DFT results

[FeI(H<sub>2</sub>O)<sub>5</sub>]⁺(aq), octahedral, quintet by ωB97M-V/SMD//B3LYP-D4 with no outer waters => Wiberg bond order of the Fe–I bond 0.28, smallest Fe–O(water) Wiberg bond index (WBI) 0.14, greatest Fe–O<sub>w</sub> Wiberg index among the water ligands 0.16